Computed values

gaseous ScCl2(NHMe), name: dichloro(methylamido)scandium by ωB97M-V//ωB97X-D3(BJ) (remark: not checked against measurements) → vertical ionisation energy (VIE) 9.42 eV, IE_ad 8.70 eV, EA_v 0.82 eV, adiabatic electron affinity (EA_a) 1.10 eV, E(neutral) − E(anion) at the anion's equilibrium geometry 1.30 eV
rock-salt magnesium monoxide, Sc$_{\mathrm{Mg}}$ defect, lowest-energy structure taken separately for each charge by r2SCAN (remark: not checked against measurements) → one third of the trace of the isotropic elastic dipole tensor, Tr(P)/3, in the +1 charge state with the Fermi energy at the valence-band edge (positive if the defect expands the lattice) 4.9 eV
bare GaAs(110) surface, N atom (bonded to 2 C and Si, and to Ga of the surface) of intact adsorbed SiMe3(NMe2), adsorption density 0.74 nm⁻² by PBEsol ΔSCF on r2SCAN+rVV10 geometries (remark: its lab check passed, but had no case like this) → nitrogen 1s ionisation energy referred to the adsorbate-free surface's vacuum level after calibration against a single measured line 404.52 eV
a-SiO$_2$ (4.1 OH/nm²), reaction O-[C3H9Si]* + Hf(NEtMe)4 → O-Hf(NEtMe)3* + [C3H9Si]NEtMe (Hf(NEtMe)4 = tetrakis(ethylmethylamido)hafnium) at a full inhibitor layer of (dimethylamino)trimethylsilane (bound by SiMe3(NMe2) + H* → SiC3H9* + C2H7N; 2.8 per nm²), in-plane cell area 1.45 nm² by HSE06-D3(BJ)//r2SCAN+rVV10 (remark: not checked against measurements; a higher saddle may lie on the way; from a constrained structure, not a true saddle; one patch of a glass that a learned potential made; the slab has a lower form) → apparent activation energy relative to the separated reactants 2.03 eV, activation barrier relative to the adsorbed state 2.80 eV
reaction of RuO$_4$ vapor with 4 equiv of CO gas yielding solid ruthenium and 4 equiv of CO$_2$ gas by RPBE//rev-vdW-DF2 (remark: this method missed its lab check, putting depositions too far uphill) → electronic energy of reaction -8.78 eV, reaction free energy at 200 °C with each gas at 1 bar -7.51 eV, reaction free energy at 300 °C with each gas at 1 bar -7.30 eV, reaction free energy at 400 °C with each gas at 1 bar -7.09 eV
antipolar orthorhombic (Pbca) HfO2 with Al on 3.12% of the cation sites and Nb on 3.12% of the cation sites, stress-free, one quasi-random Hf30AlNbO64 cell by PBEsol (remark: not checked against measurements) → energy above the polar orthorhombic phase (Pca2_1) -12.3 meV per formula unit
gas-phase reaction GeMe3(vinyl) → GeMe3 + vinyl by ωB97M(2)//PBE0-D3(BJ) (remark: not checked against measurements) → reaction enthalpy for bond cleavage at 298 K 377.1 kJ/mol
bare TiN(100) surface, butylsilane adsorbed, in-plane cell area 1.16 nm² by RPBE//r2SCAN+rVV10 (remark: not checked against measurements) → molecular E$_{ads}$, negative for exothermic adsorption 0.53 eV
gas-phase dissociative ionization e⁻ + ZrMeCl → ZrMe + Cl⁺ + 2 e⁻ by ωB97M-V//ωB97X-D3(BJ) (remark: not checked against measurements; a ground state's spin is unsure) → thermochemical threshold E$_{th}$(0 K) 18.14 eV
bare RuAl(110), surface Ru atom (bonded to 6 Al and 4 Ru, and to 2 Cl of the adsorbate; 0.1 Å above the adsorbate-free surface's top heavy atom) beside reacted Si2Cl6 (split into Cl3Si2 (on Ru) and 3 × Cl (on Al and Ru)), coverage 1.00 per nm² by RPBE ΔSCF on r2SCAN+rVV10 geometries (remark: its lab check passed, but had no case like this; its calibration, in a metal, may not carry over; other products may be lower) → Ru 3d5/2 binding energy (referenced to the Fermi level, calibrated to one measured line) 279.00 eV
hafnium(IV) silicate (HfSiO$_4$) (I4$_1$/amd), (V$_{\mathrm{Hf}}$–H$_{\mathrm{i}}$) defect complex, charge -1, C1 symmetry, local vibrational mode: the highest of 3 found about its light atoms, mainly a stretch of O-H by r2SCAN (remark: further local modes may be missing) → mode kinetic energy fraction on the defect H 0.94, modal KE fraction (O neighbour, 0.98 Å from defect H) 0.06, polar angle θ of the displacement relative to c (defect H) 85 degrees
gaseous GeF(NH2)3, name: triaminofluorogermane by r2SCAN-D4//ωB97X-D3(BJ) (remark: not checked against measurements) → vertical ionisation energy (VIE) 9.46 eV, IE_ad 8.73 eV
gas-phase dissociative ionization e⁻ + Mo(EtCp)(CO)(NO) → Mo(EtCp)(CO)⁺ + NO + 2 e⁻ by ωB97M-V//ωB97X-D3(BJ) (remark: not checked against measurements; far from the other functionals) → thermochemical threshold E$_{th}$(0 K) 9.18 eV
hydroxylated anatase TiO$_2$(001) at a terminal OH coverage of 4.7 nm⁻², Ti atom (in C9H21O3Ti; bonded to 3 O, and to 2 O of the surface) of the adsorbed product of the step O-H* + Ti(OiPr)4 → O-Ti(OiPr)3* + iPrOH, adsorption density 0.78 nm⁻² by HSE06 ΔSCF on r2SCAN+rVV10 geometries (remark: its lab check passed, but had no case like this; the real surface's full reconstruction is left out; the product may have lower forms; less sure for a transition metal in a compound) → Ti 2p3/2 CLS relative to the substrate component -1.12 eV
gas-phase reaction ZnCl(OAc) → ZnCl + OAc by a collision-limit estimate on ωB97M-V//PBE0-D3(BJ) (remark: not checked against measurements) → log10 of an upper bound on the high-pressure rate constant in s⁻¹ at 200 °C -29.0, log10 of an upper bound on the high-pressure rate constant in s⁻¹ at 300 °C -20.7, log10 of an upper bound on the high-pressure rate constant in s⁻¹ at 400 °C -14.8
amorphous In-Ga-Zn oxide (In:Ga:Zn = 1:3:6), In atom (neighbours O at 2.06, 2.12, 2.14, 2.14 and 2.19 Å; nearest metal Zn at 3.13 Å; 2.67 Å from the defect) at an O vacancy (charge +2; the missing O was bonded to 2 In, 1 Ga and 1 Zn; nearest metals In at 2.0 Å, Zn at 2.2 Å, Ga at 2.3 Å, In at 2.7 Å and Zn at 3.3 Å) by r2SCAN (remark: not checked against measurements; a learned potential made the glass; includes a lasting rearrangement of the glass; without the cell's charged background, about 0.2 eV higher per unit of positive charge; with the core hole its sign may differ) → initial-state In 1s core-level binding energy shift relative to the In average in the defect-free film 0.07 eV, In 1s binding energy shift in the initial-state approximation, relative to the same atom without the defect 0.39 eV
H$_2$ adsorbate on molybdenum (110) with ethylbenzene preadsorbed at an areal density of 1.1 nm⁻², 1.75 nm² cell, PhEt: ethylbenzene by rev-vdW-DF2 (remark: it may split as it lands) → smallest bond length between H of the adsorbate and Mo of the surface 1.91 Å, intra-adsorbate H–H bond length 0.87 Å
Ir(hfac)(CO)2 adsorbed on Ir(211), hfac: hexafluoroacetylacetonate by rev-vdW-DF2 (remark: some starts fell apart, so it may be short-lived) → d_Ir–O of the adsorbed species 2.23 Å, longest C–F bond in the adsorbed species 1.36 Å
bare Si(100) in the p(2×2) buckled-dimer reconstruction, surface Si atom (bonded to 3 Si, and to C of the adsorbate; 0.5 Å below the adsorbate-free surface's top heavy atom) beside intact adsorbed W(CO)6, adsorption density 0.85 nm⁻² by r2SCAN ΔSCF on r2SCAN+rVV10 geometries (remark: its lab check passed, but had no case like this; at best metastable, as a reacted form is lower) → silicon 2p3/2 ionisation energy referred to the adsorbate-free surface's vacuum level after calibration against a single measured line 104.28 eV, Si 2p3/2 CLS relative to the substrate component 0.04 eV, initial-state component of the Si 2p3/2 binding energy shift with respect to the substrate line -0.02 eV, final-state relaxation term in BE(Si 2p3/2) − BE(substrate Si 2p3/2) 0.06 eV
amorphous HfO2 on amorphous InGaZnO4, mean line of the regular Zn atoms inside the amorphous InGaZnO4 in a stack by r2SCAN ΔSCF on HSE06 geometries (remark: one small model of the interface) → Zn 2p3/2 core-level binding energy referenced to the a-InGaZnO$_4$ VBM (calibrated against one experimental line) 1019.77 eV
HfO$_2$ in the centrosymmetric orthorhombic Pbcn structure with yttrium and cerium substituting for 6.25% and 3.12% of the cations, respectively, and charge-balancing vacancies at 1.56% of the oxygen positions, fully relaxed, single Hf$_{29}$Y$_2$CeO$_{63}$ SQS by r2SCAN+rVV10 (remark: not checked against measurements) → energy above the polar orthorhombic phase (Pca2_1) 93.8 meV per formula unit
La$_2$PI$_2$ (P$\bar{3}$m1), r²SCAN geometry by r2SCAN + Boltzmann transport with a constant mean free path (remark: not checked against measurements; without dispersion, so weakly bound layers or chains may lie too far apart) → orbital MR (B ⊥ I, Bλ = 100 T nm, three-axis average) 0.52 %, orbital MR (B ⊥ I, Bλ = 1000 T nm, three-axis average) 34 %, orbital contribution to the longitudinal magnetoresistance at Bλ = 100 T nm, averaged over x, y and z 0.20 %, orbital contribution to the longitudinal magnetoresistance at Bλ = 1000 T nm, averaged over x, y and z 14 %
one Co atom on free-standing pristine monolayer 1T-PtSe2, where it lands by r2SCAN+rVV10 (remark: the spin state depends on the k-mesh) → m$_{Hirshfeld}$(Co) 2.10 Bohr magnetons, total magnetisation 3 Bohr magnetons
InGaZnO$_4$ in the amorphous phase, O atom (neighbours Zn at 1.99 Å (which has 4 O), In at 2.01 Å (5 O), In at 2.18 Å (6 O); 3.32 Å from the defect) at an O vacancy (charge 0; the missing O was bonded to 1 In and 3 Zn; nearest metals Zn at 1.6 Å, In at 1.7 Å, Zn at 1.8 Å, Zn at 2.8 Å and Zn at 3.3 Å) by r2SCAN with half a core hole (remark: such values missed their lab check; a learned potential made the glass; includes a lasting rearrangement of the glass) → shift in the O K-edge absorption threshold with respect to the same atom without the defect -0.66 eV, O K-edge NEXAFS centroid shift referenced to the same atom without the defect 0.03 eV
vapor-phase abstraction reaction of Nb(CH$_3$O)$_5$ with hydrogen atoms producing Nb(CH$_3$O)$_4$(HCHO) and H$_2$ by PW6B95-D3(BJ)//ωB97X-D3(BJ) (remark: the same calculation in ωB97M-V missed its lab check on transition metals' reaction enthalpies) → Δ$_r$H(298 K) -52.6 kJ/mol
ionizing collision of an electron with a free TaF$_5$(CO) molecule producing TaF$_4$(CO) + F⁺ + 2e by r2SCAN-D4//ωB97X-D3(BJ) (remark: not checked against measurements) → thermochemical threshold E$_{th}$(0 K) 23.33 eV
W-site Hf paired with a neighbouring Se vacancy in free-standing ML 2H-WSe$_2$ by HSE06 (remark: the spin is unsure; such sites, shapes and spins missed their lab check) → total spin magnetization for charge state +1 3 Bohr magnetons, total spin magnetization for charge state 0 2 Bohr magnetons
the gas-phase reaction GeH3(NCO) → GeH2 + HNCO by ωB97M-V//PBE0-D3(BJ) (remark: not checked against measurements) → ΔH$_{rxn}$ at 298 K 177.2 kJ/mol, Gibbs free energy of reaction at 298 K and 1 bar 135 kJ/mol, Gibbs free energy of reaction at 500 K and 1 bar 105 kJ/mol, Gibbs free energy of reaction at 700 K and 1 bar 75 kJ/mol
boron monoarsenide (BAs) (F$\bar{4}$3m), interstitial-type Frank partial dislocation, Burgers vector 1/3⟨111⟩, line along ⟨110⟩, fault plane (111), core structure: 5/7 ring, with every atom fourfold, dipole array with cores 17 Å apart by HSE06 on r2SCAN geometries (remark: not checked against measurements; the cell has little or no gap, so it may not be converged; an electronic state is unsure) → average line energy of the As- and B-terminated dislocation cores, sum of core, elastic strain and fault terms 2.006 eV/Å
H$_3$PO$_4$-assisted hydrolysis of the Si–F bond in Si(OSiH$_3$)$_3$–F (a cluster model of fluorinated SiO$_2$) in aqueous solution, 1 M etchant, 3 more waters treated explicitly, associative channel by LC-ωPBE-D3(BJ)/SMD//B3LYP-D4 (remark: this method missed its lab check; in ωB97M-V/SMD it lies below a neighboring minimum, so is no barrier from that side) → free energy of the hydrogen-transfer transition state TS2 with respect to the isolated reactants at 25 °C 50.0 kJ/mol
indium monoantimonide (InSb) (F$\bar{4}$3m), γ-line for a rigid shift of 1/6[11$\bar{2}$] on the (111) plane, slip between the narrowly spaced planes (glide set), biaxial in-plane strain of −2% by LDA on r2SCAN geometries (remark: not checked against measurements) → unstable SFE with out-of-plane relaxation only 992 mJ/m², GSFE at full slip (normal relaxation only) 34.1 mJ/m²
amorphous multicomponent oxide with In, Ga and Zn cations in a mole ratio of 2:2:1, O atom (bonded to 2 Ga and 1 Zn; 3.31 Å from the defect) at interstitial H (charge -1; as a hydroxyl; nearest metals In at 2.5 Å, Zn at 2.5 Å, In at 2.9 Å, Zn at 3.0 Å and In at 3.2 Å) by LAK on r2SCAN geometries (remark: such values missed their lab check; a learned potential made the glass; metals trap two of the electrons, and in HSE06 such forms are almost never as stable as charge +1; includes a lasting rearrangement of the glass) → ¹⁷O quadrupolar coupling constant C_Q 4.99 MHz